First-principles data

Bi₂MgPd (Pm)
functional: r²SCAN+rVV10
calculated energy band gap: 0.00 eV

CdLi₂SnTe₄ (Pmn2₁)
functional: r²SCAN+rVV10
cell volume per atom: 32.6 A^3/atom

GaHg₅OP₂ (P-1)
functional: r²SCAN+rVV10
crystal density: 9.16 g/cm3
E_hull (compound itself excluded from the hull): 81 meV/atom
E_coh: 2.25 eV atom⁻¹
DOS at the Fermi level: 0.15 per eV per atom

Cd₂O₅Sc₂ (Amm2)
functional: DFT (r2SCAN)
cell volume per atom: 13.1 A^3/atom

Ir(OH)3 (P212121)
functional: DFT (r2SCAN)
E_f: -0.91 eV atom⁻¹

Au₂IrO₃ (Pm)
functional: DFT (r2SCAN)
E_f: -0.44 eV atom⁻¹

Mg₄Mn₃NiO₈ (C222)
functional: r²SCAN+U
remark: the magnetic order is undecided
net magnetic moment μ: 0.00 μB/atom

CoO₆Rh₃ (R3m)
functional: DFT (r2SCAN)
remark: the magnetic order is undecided
maximum magnetic moment on an individual atom: 2.39 μ_B
magnetisation μ_0M: 0.00 T
Fermi-level spin polarization magnitude: 67 %
energy change from FM to the most stable non-FM ordering: -9 meV per magnetic atom